Computed values

[ωB97M-V//PBE0-D3(BJ)] gas-phase reaction SeCl(OiPr) → SeCl + OiPr (remark: not checked against measurements): BDE at 298 K = 232.1 kJ/mol, ΔG_r at 298 K and 1 bar = 184 kJ/mol, ΔG_r at 500 K and 1 bar = 149 kJ/mol, ΔG_r at 700 K and 1 bar = 115 kJ/mol
[ωB97M(2)//PBE0-D3(BJ)] gas-phase reaction VOI3 → VOI2 + I: BDE at 298 K = 244.4 kJ/mol